Formula & Space group & Case & Method & Electron affinity [eV] \\
\hline
Bi$_3$AsS$_3$ & P2$_1$/m, monoclinic & (010) surface plane, 8.2 Å thick & HSE06 hybrid DFT & 4.25 \\